Calculated properties

crystal	space group	system	observed	theory	remark	result
monoclinic AgAuCl₄	C2/c	+1% biaxial strain in the (001) plane	-	rVV10	-	theoretical direct band gap 0.440 eV
rhombohedral Ca₂RhPt₃	R-3m	+4.5% shear strain between [1-100] and [0001]	-	PET-OMat-S (machine-learned potential)	without LO-TO splitting	highest optical phonon frequency at Γ 234 1/cm
SnPb3C2Ge2	Pmm2	+1.6% biaxial strain in the (001) plane	-	r2SCAN meta-GGA	-	V/N 24.6 Å³ per atom
hexagonal SrPt₃Sn₂	P6/mmm	-	-	r2SCAN meta-GGA	-	density 11.83 g/cc; average distance from each atom to its closest neighbor 2.828 Å; cell parameter a 5.928 Å; c 4.199 Å; mean Sn-site bond distance (CN = 6) 2.708 Å
trigonal Pt₃Au₂	P-3m1	-	-	SevenNet-l3i5 (machine-learned potential)	-	frequency of the lowest Γ-point optical mode (negative values denote imaginary frequencies) 22.44 1/cm
monoclinic NaCrTiS₄	Cm	at 5 GPa	-	LAK	-	largest on-site spin moment 2.910 Bohr magnetons
orthorhombic TaMoAsP	Imm2	-	-	HISS	-	density of states within about 0.2 eV of the Fermi energy 0.269 states/eV per atom; Fermi-surface average of v_F 6.256 10⁵ m/s
monoclinic Sr₂Ca₄TeSe₅	C2	-	-	AM05	doubtful: it includes the strain energy of another functional's geometry	E_mix (ref. SrCa₂Te₃ and SrCa₂Se₃, both Immm) 12.07 meV atom⁻¹
tetragonal BaO₂	I4₁/amd	-	BaO2 (tetragonal, I4/mmm): density 5.43 g/cm³	DFT (PBEsol)	-	density 3.946 g/cc; average distance from each atom to its closest neighbor 2.334 Å; cell parameter a 4.519 Å; c 13.96 Å; minimum distance from Ba to any other atom 2.334 Å
CdSiBi2	I-42d	-	-	MS2	-	theoretical E_gap 0.00 eV
Hg2Ge2N3As	C2	-	-	r2SCAN+rVV10	-	formation energy from the elements 0.28 eV per atom
orthorhombic Mg₃HgSSe₃	Amm2	-	-	HSE06 hybrid DFT	-	V/N 26.2 Å³ per atom
Hf3Se	Cmcm	-	-	LDA (VWN)	-	theoretical E_gap 0.00 eV
Ni3In2Bi	P6/mmm	-	-	HISS	without LO-TO splitting	highest optical phonon frequency at Γ 239 1/cm
Cd5SSeTe3	R3m	+0.8% uniaxial strain along [0001]	-	DFT (PBEsol)	-	V/N 31.0 Å³ per atom
YZnSn2	P4/nmm	-	-	r2SCAN meta-GGA	-	formation energy from the elements -0.49 eV per atom